DFT results

compound & symmetry & functional & B$_0$ [GPa] \\
\hline
Y$_3$Cu$_3$SiGe$_2$ & #189 & PET-OMat-S (machine-learned potential) & 92 \\
LiCa$_2$AgI$_6$ & #146 & DFT (PBEsol) & 23 \\